DFT results

TiSiSb, (100)-oriented slab, slab thickness of about 9 Å, indexed in the ordered cell, Ti atoms nearest the surface replaced with Zr by DFT (r2SCAN) => work function Φ 3.93 eV
Mn3Rh, (111)-oriented slab, thickness ≈ 8 Å, Fe substituted for the outermost Mn by optPBE-vdW (remark: doubtful) => work function Φ 5.12 eV
Ta8Nb5 (P-1), (1 0 0) face, 5.2 Å thick film by DFT (r2SCAN) => work function Φ 4.00 eV
Ti3V2N4 (C2/m), (0 0 1) face, 12.4 Å thick film by hybrid DFT (HSE06) => work function Φ 3.88 eV
Ta5WMo4 (P4/mmm), (1 1 0) face, 4.5 Å thick film by hybrid DFT (HSE06) => work function Φ 4.65 eV
WMo10 (C2/m), (1 0 0) face, 14.3 Å thick film by DFT (r2SCAN) => work function Φ 4.30 eV
LaCoGeN (P4/nmm), (1 0 0) face, 3.8 Å thick film by r²SCAN+rVV10 => work function Φ 3.05 eV
K2CdGeSe4 (I-42m), (0 0 1) face, 16.9 Å thick film by DFT (LDA) => work function Φ 5.30 eV
Nb3Ru4Cu (I4/mmm), (1 0 0) face, 8.8 Å thick film by r²SCAN+rVV10+SOC => work function Φ 4.66 eV
TiIrAl2, (100)-oriented slab, thickness ≈ 8 Å, Si substituted for the outermost Al by DFT-PBEsol => work function Φ 4.22 eV
RhTeS2 (R-3m), (11-20) surface, 5.3 Å film by hybrid DFT (HSE06) => work function Φ 5.13 eV
Ru5Ni3 (P-6m2), (11-20) face, 5.3 Å thick film by GAM => work function Φ 4.26 eV
Fe2Zr3Si4 (C2/m), (0 1 0) face, 7.8 Å thick film by hybrid DFT (HSE06) => work function Φ 4.26 eV
Ba2Pt6AlP (R-3m), (11-20) face, 13.1 Å thick film by SOGGA => work function Φ 4.30 eV
Nb6WMo5 (Immm), (0 0 1) face, 20.3 Å thick film by DFT-PBEsol => work function Φ 4.57 eV
Ag4CuAl3 (P2/m), (1 1 0) face, 9.8 Å thick film by DFT (r2SCAN) => work function Φ 4.56 eV
TaMoSi (Ima2), (010) surface, 12.0 Å film by vdW-DF-cx => work function Φ 3.68 eV
Rb2TcBr2I4 (C2/m), (001) surface, 6.3 Å film by DFT (LDA) (remark: doubtful: a label or description may not fit the structure that was computed) => work function Φ 5.09 eV
CaPt2GaSi (P4/nmm), (1 0 0) face, 8.3 Å thick film by r²SCAN+D3(BJ)-ATM => work function Φ 3.96 eV
V7W2Mo2 (C2/m), (0 0 1) face, 11.4 Å thick film by r²SCAN+rVV10 => work function Φ 4.25 eV
RhAg2F8 (C2/m), (100) surface, 14.5 Å film by hybrid DFT (HSE06) => work function Φ 7.65 eV
PbTe (P63/mmc), (11-20) face, 6.7 Å thick film by DFT-PBEsol => work function Φ 4.43 eV [observed: PbTe (cubic, Fm-3m): work function = 5 eV (298 K)]
ZrAg4, (110)-oriented slab, ~14 Å thick ({210} of the parent cubic lattice) by DFT (r2SCAN) => work function Φ 4.39 eV
RuCuAl4, (100)-oriented slab, thickness ≈ 12 Å, In substituted for the outermost Al by DFT (r2SCAN) => work function Φ 4.08 eV